First-principles data

At the PBEsol level, a neutral vacancy on the Zr sublattice (site 1 of 2) in hexagonal AlGaZr$_6$ [P$\bar{6}$m2] (calculated in a cell of 24 atoms) shows a density of states within about 0.4 eV of the Fermi level of 0.955 states/eV per atom.

At the PBEsol level, Pt substituting for Pd in Sr2PdAuIn4 [Amm2] (1 in 4) shows a density of states within about 0.4 eV of the Fermi level of 0.410 states/eV per atom.

According to LDA, a neutral interstitial O atom in tetragonal GaCaBa [P4/nmm] (calculated in a cell of 24 atoms) has a density of states within about 0.4 eV of the Fermi level of 1.130 states/eV per atom.

According to r2SCAN, Cd substituting for In (next to 4 S) in In6Se3S5 [R3m] (1 in 12) has a density of states within about 0.4 eV of the Fermi level of 0.253 states/eV per atom.

At the r2SCAN level, a neutral native Pd interstitial in rhombohedral Pd$_3$S$_8$ [R$\bar{3}$] (calculated in a cell of 33 atoms) shows a density of states within about 0.4 eV of the Fermi level of 0.511 states/eV per atom.

At the r2SCAN level, Pb substituting for Ga in CrPt6Ga [P4/mmm] (1 in 4) shows a density of states within about 0.4 eV of the Fermi level of 0.897 states/eV per atom, a spin polarisation near the Fermi level of 40.06 %, a net spin moment of the cell of 12.24 μB and a largest spin moment on one atom of 3.252 μB.

At the PBEsol level, Ca3Mg4 [P63/m] shows a density of states within about 0.4 eV of the Fermi level of 0.814 states/eV per atom.

According to PBEsol, a neutral vacancy on the N sublattice (site 2 of 2) in monoclinic Ti$_8$C$_2$N$_3$ [C2/m] (calculated in a cell of 26 atoms) has a density of states within about 0.4 eV of the Fermi level of 0.602 states/eV per atom.

According to HSE06, a neutral interstitial H atom in hexagonal La$_5$Sb$_3$Br [P6$_3$/mcm] (calculated in a cell of 36 atoms) has a density of states within about 0.4 eV of the Fermi level of 0.540 states/eV per atom.

At the HSE06 level, monoclinic Ru$_9$Sc$_{18}$Mg$_{25}$Ca$_2$ [Pm] (far configuration) shows a density of states within about 0.4 eV of the Fermi level of 0.341 states/eV per atom.

At the PBEsol level, tetragonal Au$_2$Mg$_2$Ba [I4/mmm] shows a density of states within about 0.4 eV of the Fermi level of 0.513 states/eV per atom.

At the PBEsol level, a substitutional Al impurity at the B site (site 3 of 5) in monoclinic B$_5$N$_3$As$_2$ [Cm] (10% Al-doped) shows a density of states within about 0.4 eV of the Fermi level of 0.059 states/eV per atom.